First-principles data

According to DFT-PBEsol, TiTa5Ru6 (P2/m) has a mean atomic volume of 15.3 Å3/atom.

At the MACE-MPA-0 (machine-learned potential) level, Li2TaVO6 (R3, No. 146) ([0001] axis strained uniaxially by +3%) shows a mean atomic volume of 10.5 Å3/atom.